Calculated properties

Task: estimate the PBE+D3(BJ) result for Au3In3N2Sb2 (space group P4mm, tetragonal).
Answer: computed E_gap 0.0 eV

Q: What does PBE0@PBE give for Mg2GaAl3O8 (space group Cm) (+0.75% uniaxial strain along [010])?
A: The computed E_gap is 5.8 eV.